Simulation summary

Formula & System & Method & Remark & Harmonic vibrational frequency [cm^-1] \\
\hline
Q³ α-cristobalite SiO$_2$(101) surface (4.9 SiOH nm⁻²) & band of the bend of OH bonded to Si (mixed with the motion of the slab's own bonds; Si-O stretch of OH bonded to Si; the lower in wavenumber of 2 such; one mode per cell) at the reacting site after the step Mg-O-H* + HfCl4 → Mg-O-HfCl3* + HCl (earlier: MgCp2 binds at O-H and loses Cp as CpH, then H2O replaces the grafted group's Cp with OH, releasing CpH), 1.6 nm² cell & PBEsol & such values missed their lab check in r2SCAN+rVV10; the product may have lower forms; less sure, as it couples to atoms that were held & 844 \\